Computed values

Formula	Symmetry	Functional	Theoretical band gap E_g [eV]
NiTi11O24	Immm	r2SCANh	1.17
CsAg2VSe2S2	P2	r²SCAN	0.88